Q: What does DFT (PBEsol) give for the B_C defect in Cs2MnFeC6N6 in I4/mmm, No. 139 (sublattice concentration 1/12)?
A: The lattice constant a is 7.037 Å, the lattice constant c is 9.902 Å, the mean distance from the doped site to its nearest neighbour is 1.288 Å and the change in volume per atom is 0.541 %.

Q: What does r2SCAN meta-GGA give for the Zn_Ga defect in chalcopyrite CuGaTe2 (sublattice concentration 1/8)?
A: The lattice constant a is 6.008 Å, the lattice constant c is 12.07 Å, the mean distance from the doped site to its 4 nearest neighbours is 2.634 Å and the change in volume per atom is -0.405 %.

Q: What does r2SCAN meta-GGA give for Ti4Zr2C5 in R-3m?
A: The lattice constant a is 3.464 Å and the lattice constant c is 40.50 Å.

Task: estimate the r2SCAN meta-GGA result for the Sc_Ta defect (4-fold site) in Ta3Si in P1, No. 1 (sublattice concentration 1/24).
Answer: lattice constant a 5.125 Å, lattice constant b 7.705 Å, lattice constant c 7.703 Å, mean distance from the doped site to its 4 nearest neighbours 2.667 Å and change in volume per atom 0.603 %

Q: What does r2SCAN meta-GGA give for Ti substituting for In in In2Ga2PAs3 in Amm2 (1 in 8)?
A: The lattice constant a is 4.074 Å, the lattice constant b is 8.207 Å, the lattice constant c is 11.80 Å, the mean distance from the doped site to its 4 nearest neighbours is 2.512 Å and the change in volume per atom is -0.774 %.

Q: What does r²SCAN+rVV10 give for the Mn_V defect (site 1 of 2) in V2NbMoTe8 in Pmm2, No. 25 (sublattice concentration 1/4)?
A: The lattice constant a is 3.660 Å, the lattice constant b is 13.59 Å, the lattice constant c is 6.329 Å, the mean distance from the doped site to its 6 nearest neighbours is 2.709 Å and the change in volume per atom is 0.260 %.

Task: estimate the r2SCAN meta-GGA result for Hf6NiPd5Ga6 in P3, No. 143 (well-separated dopants).
Answer: lattice constant a 7.097 Å, lattice constant c 13.81 Å and shortest distance between the two Ni atoms 4.321 Å

Q: What does DFT (PBEsol) give for CoNi2Al3 in P4/mmm, No. 123?
A: The lattice constant a is 2.844 Å and the lattice constant c is 17.17 Å.